scandium oxysulfide [P63/mmc, no. 194], wavelength: 589 / DFT-HSE06 / HSE06 refractive index at 589 nm 2.34 / HSE06 birefringence at 589 nm 0.032